Calculated properties

Calculations on ordered Hf₀.₅Zr₀.₅O₂ [P2₁/m] (+2% (001) biaxial strain) with DFT (PBEsol) yield a lattice constant a of 5.256 Å, a lattice constant b of 3.642 Å, a lattice constant c of 7.029 Å, a density of 8.237 g/cm³, a mean distance to the nearest neighbour of 2.054 Å and a shortest distance from Hf to its first shell of neighbours of 2.038 Å.
With DFT (PBE), we obtain for BaSrHfTiO₆ [Pmmm] (-0.5% (001) biaxial strain) a lattice constant a of 4.089 Å, a lattice constant b of 5.735 Å, a lattice constant c of 5.785 Å, a density of 6.699 g/cm³, a mean distance to the nearest neighbour of 2.176 Å and a shortest distance from Hf to its first shell of neighbours of 2.044 Å.
With DFT (PBEsol), we obtain for Ta₂Nb₅N₇ [C2/m] a lattice constant a of 10.24 Å, a lattice constant b of 3.074 Å, a lattice constant c of 9.414 Å, a density of 10.43 g/cm³, a mean distance to the nearest neighbour of 2.165 Å and a β of the conventional cell of 96.32 °.
With DFT (PBEsol), we obtain for Ti7NbN8 [C2/m] (-1% uniaxial strain along [100]) a lattice constant a of 19.44 Å, a lattice constant b of 2.993 Å, a lattice constant c of 5.195 Å, a density of 5.957 g/cm³, a mean distance to the nearest neighbour of 2.096 Å and a shortest distance from N to its first shell of neighbours of 2.073 Å.
Calculations on InAlS₃ [Cm] with PBE+D3(BJ) yield a lattice constant a of 6.302 Å, a lattice constant b of 3.675 Å, a lattice constant c of 8.937 Å, a density of 3.818 g/cm³, a mean distance to the nearest neighbour of 2.392 Å and a β of the conventional cell of 90.72 °.
Calculations on LaScO3 [P3m1] (at 4 GPa) with r2SCAN meta-GGA yield a lattice constant a of 3.675 Å, a lattice constant c of 5.758 Å, a density of 5.718 g/cm³, a mean distance to the nearest neighbour of 2.185 Å, a shortest distance from La to its first shell of neighbours of 2.326 Å and a longest distance from La to its first shell of neighbours of 2.475 Å. Experimentally, LaScO3 (perovskite, Pnma) at ambient pressure has a density of 5.786 g/cm³ (from unit-cell volume).
Calculations on Mg₃PAs [Cmme] (uniaxial strain ∥ [001]: +1.2%) with DFT (PBEsol) yield a lattice constant a of 8.444 Å, a lattice constant b of 8.678 Å, a lattice constant c of 6.142 Å, a density of 2.639 g/cm³, a mean distance to the nearest neighbour of 2.610 Å and a shortest distance from Mg to its first shell of neighbours of 2.588 Å.
Calculations on BeEu₃Pd₈ [P6₃/mmc] with PBE+U yield a lattice constant a of 5.535 Å and a lattice constant c of 17.30 Å.